First-principles data

We ran ωB97X-D3(BJ) on the gas-phase reaction of Ni(CO)3 with HI giving the oxidative-addition product NiHI(CO)3 (remark: the path may end in a higher isomer of the product) and found that its q_Hirshfeld(Ni) in the product is -0.03 e.

We ran ωB97X-D3(BJ) on the gas-phase reaction of Ni(CO)3 with CH4 giving the oxidative-addition product NiH(CH3)(CO)3 (remark: a species has a lower, rearranged form; the path may end in a higher isomer of the product) and found that its q_Hirshfeld(Ni) in the product is -0.01 e.